## amorphous Si40C44H60 (SiC:H, [H] = 42 at.%), one NO molecule, at the bottleneck of one simulation cell, centered 1.54 Å from the nearest atom of the unperturbed glass, shortest guest–host contact O···H 1.98 Å
r²SCAN on r²SCAN+rVV10 geometries results
remark: not checked against measurements; the glass is a bond-switching model; the search can miss sites where the gas takes an electron or reacts; for the intact gas, which may also react with the glass
activation energy of permeability (peak of the lowest-barrier path across the glass, gas-phase reference): 1.82 eV
E_TS − E_min for diffusion (TS: highest point of the easiest path through the glass, min: lowest-energy site): 1.57 eV

## Si4O5N2 glass, one H2O molecule, bottleneck of one cell, ring = 6 Si + 1 N + 5 O, d(bottleneck center–nearest atom) = 1.91 Å in the unperturbed host, guest–host d_min = 1.88 Å for H···O
r²SCAN+rVV10 results
remark: not checked against measurements; a learned potential made the glass; for the intact gas, which may also react with the glass
activation energy of permeability (peak of the lowest-barrier path across the glass, gas-phase reference): 0.66 eV
E_TS − E_min for diffusion (TS: highest point of the easiest path through the glass, min: lowest-energy site): 1.30 eV
zero-point energy correction to the permeation barrier: 0.13 eV

## amorphous silicon oxycarbide with 9% C and no H (modelled as Si42C10O64), one Cl2 molecule, at one cell's bottleneck, in a ring of 10 Si, 1 C and 9 O atoms, centred 2.39 Å from the nearest atom of the undisturbed glass, closest contact Cl to O 2.62 Å
PBE0-D3(BJ) on r²SCAN+rVV10 geometries results
remark: not checked against measurements; the glass is a bond-switching model; for the intact gas, which may also react with the glass
activation energy of permeability (peak of the lowest-barrier path across the glass, gas-phase reference): 0.88 eV
E_TS − E_min for diffusion (TS: highest point of the easiest path through the glass, min: lowest-energy site): 1.52 eV

## TiO2 glass, one Ar atom
rev-vdW-DF2 on r²SCAN+rVV10 geometries results
remark: not checked against measurements; a learned potential made the glass; in some cells the gas only turns or shifts at the saddle, or the barrier is only a lower bound for its path, or a lower path may be missing, or what the saddle joins is unconfirmed, or the top is approximate, as no saddle converged
5-cell median of the bottleneck energy on the easiest permeation path through the glass, relative to the permeant in vacuum: 4.09 eV
median E_a for diffusion (highest transition state on the easiest route through the glass vs. the most stable site, n = 5 cells): 3.09 eV

## a-SiN:H ([H] = 20 at.%, cell composition Si44N62H26), one NO molecule, one supercell's bottleneck, ring window of 8 Si + 8 N atoms, centered 1.18 Å from the nearest atom of the guest-free host, minimum contact distance d(N–N) = 1.94 Å
r²SCAN on r²SCAN+rVV10 geometries results
remark: not checked against measurements; the glass is a bond-switching model; the search can miss sites where the gas takes an electron or reacts; for the intact gas, which may also react with the glass; the gas is partly an ion, which semilocal DFT favours
activation energy of permeability (peak of the lowest-barrier path across the glass, gas-phase reference): 1.59 eV
E_TS − E_min for diffusion (TS: highest point of the easiest path through the glass, min: lowest-energy site): 1.46 eV

## OSG (SiCOH) with two methyl groups per three Si atoms (modeled as Si27C18O45H54), one H2 molecule
r²SCAN+rVV10 results
remark: not checked against measurements; the glass is a bond-switching model; in some cells the top is approximate, as no saddle converged
5-cell median of the bottleneck energy on the easiest permeation path through the glass, relative to the permeant in vacuum: 0.06 eV
ZPE-corrected permeation barrier (highest point on the lowest-barrier path through the glass, relative to the free gas, median of 5 cells): 0.13 eV
median E_a for diffusion (highest transition state on the easiest route through the glass vs. the most stable site, n = 5 cells): 0.17 eV
activation energy for diffusion with ZPE correction (peak of the most favourable route through the glass, measured from the lowest-energy site, median across 5 cells): 0.19 eV

## amorphous Si28B24N54C8H10 cell representing SiBCN with 8 at.% H, one Ar atom, bottleneck ring of one model cell (3 Si, 4 B, 1 C, 6 N), center-to-nearest-atom distance 1.37 Å in the undisturbed glass, minimum contact distance 2.17 Å (Ar···H)
PBE0-D3(BJ) on r²SCAN+rVV10 geometries results
remark: not checked against measurements; the glass is a bond-switching model
activation energy of permeability (peak of the lowest-barrier path across the glass, gas-phase reference): 2.32 eV
E_TS − E_min for diffusion (TS: highest point of the easiest path through the glass, min: lowest-energy site): 2.63 eV

## amorphous SiO2 with one OH group to six Si (modelled as Si36O75H6), one Ne atom, at one cell's bottleneck, in a ring of 12 Si and 12 O atoms, centred 2.45 Å from the nearest atom of the undisturbed glass, closest contact Ne to O 2.58 Å
r²SCAN+rVV10 results
remark: not checked against measurements; the glass is a bond-switching model
activation energy of permeability (peak of the lowest-barrier path across the glass, gas-phase reference): 0.02 eV
E_TS − E_min for diffusion (TS: highest point of the easiest path through the glass, min: lowest-energy site): 0.17 eV
zero-point energy correction to the permeation barrier: 0.02 eV

## densified glassy SiO2, one HF molecule, at the bottleneck of one simulation cell, within a ring of 10 Si and 10 O, centered 1.87 Å from the nearest atom of the unperturbed glass, shortest contact H···O 1.58 Å
rev-vdW-DF2 on r²SCAN+rVV10 geometries results
remark: not checked against measurements; the glass is a bond-switching model
activation energy of permeability (peak of the lowest-barrier path across the glass, gas-phase reference): 0.92 eV
E_TS − E_min for diffusion (TS: highest point of the easiest path through the glass, min: lowest-energy site): 1.33 eV

## organosilica glass (SiCOH) with equimolar CH3 and Si (model composition Si22C22O33H66), one H2O molecule
r²SCAN on r²SCAN+rVV10 geometries results
remark: not checked against measurements; the glass is a bond-switching model; in some cells a lower path may be missing
5-cell median of the bottleneck energy on the easiest permeation path through the glass, relative to the permeant in vacuum: 0.01 eV
median E_a for diffusion (highest transition state on the easiest route through the glass vs. the most stable site, n = 5 cells): 0.42 eV

## a-SiCN:H (39 at.% H, Si36N22C28H54), one NH3 molecule, at the bottleneck of one simulation cell, centered 1.9 Å from the nearest atom of the unperturbed glass, shortest guest–host contact N···H 2.02 Å
r²SCAN on r²SCAN+rVV10 geometries results
remark: not checked against measurements; the glass is a bond-switching model
activation energy of permeability (peak of the lowest-barrier path across the glass, gas-phase reference): 0.45 eV
E_TS − E_min for diffusion (TS: highest point of the easiest path through the glass, min: lowest-energy site): 0.83 eV

## amorphous ZrO2, one He atom, at one cell's bottleneck, in a ring of 4 Zr and 4 O atoms, centred 0.52 Å from the nearest atom of the undisturbed glass, closest contact He to O 2.23 Å
r²SCAN+rVV10 results
remark: not checked against measurements; a learned potential made the glass; bonds of the glass change
activation energy of permeability (peak of the lowest-barrier path across the glass, gas-phase reference): 1.93 eV
E_TS − E_min for diffusion (TS: highest point of the easiest path through the glass, min: lowest-energy site): 1.74 eV
zero-point energy correction to the permeation barrier: 0.06 eV